compound, method, ideal work of separation [J m-2], closest atomic contact across the interface [Å], interface dipole [eV]
P42/mnm TiO2(100) on a Fm-3m HfO2(111) substrate, r2SCAN+rVV10, 1.85, 1.78, 0.572
F-43m CdS(110) on Ia-3 Dy2O3(110), r2SCAN+rVV10, 0.761, 2.17, 1.63
P-3m1 MgCl2(0001) on P42/mnm GeO2(110), r2SCAN+rVV10, 0.233, 3.05, -0.00231
Fm-3m LiH(100) on an I4mm Pb2ZrTiO6(110) [perovskite (100)] substrate, r2SCAN+rVV10, 1.35, 2.01, 0.304